CrSeS (space group P3m1), on the lattice of VSeS | r2SCAN+rVV10 | nearest-neighbor distance averaged over all atoms: 2.370 angstrom | mean bond length between the Cr site and its 6 nearest neighbours: 2.405 angstrom
MnNiTe2O8 (space group P-3m1), on the lattice of MnNiSe2O8 | HSE06 | nearest-neighbor distance averaged over all atoms: 1.831 angstrom | mean bond length between the Te site and its 4 nearest neighbours: 1.778 angstrom
Ni₂Ir₃ (space group I4/mmm), on the lattice of Ir3Rh2 | r2SCAN | nearest-neighbor distance averaged over all atoms: 2.691 angstrom | mean bond length between the Ni site and its 12 nearest neighbours: 2.708 angstrom
Mo₄W₂Nb (space group C2/m), +1.6% uniaxial strain along [001], other dimensions held | r2SCAN | nearest-neighbor distance averaged over all atoms: 2.731 angstrom | min. Mo–1NN distance: 2.712 angstrom | distance from molybdenum to the furthest atom in its first coordination sphere: 2.807 angstrom